Cd3MnO4 (space group Pm-3m) by DFT-PBEsol → ρ_calc 7.564 g/cc, mean distance to the closest neighbouring atom 2.322 Å, lattice parameter a 4.644 Å, ⟨d⟩ from the Cd site to its 6 NNs 2.322 Å
ordered Zr0.75Hf0.25O2 (space group Pmmm) by LAK → electron effective mass 0.94 m_0
Mg6S5Se (space group P3m1) by DFT-PBE → ρ_calc 2.252 g/cc, mean distance to the closest neighbouring atom 2.474 Å, lattice parameter a 4.066 Å, unit cell dimension c 19.83 Å, ⟨d⟩ from the Mg site to its 4 NNs 2.487 Å
CoPtNi2 (space group R-3m) by PET-OMat-S (machine-learned potential) → cell volume per atom 12.3 Å^3/atom